| crystal | space group | theory | cell volume per atom [Å³ per atom] |
|---|---|---|---|
| Sr$_{2}$Cu$_{6}$As$_{5}$ | I4/mmm, #139 | DFT (r2SCAN) | 17.9 |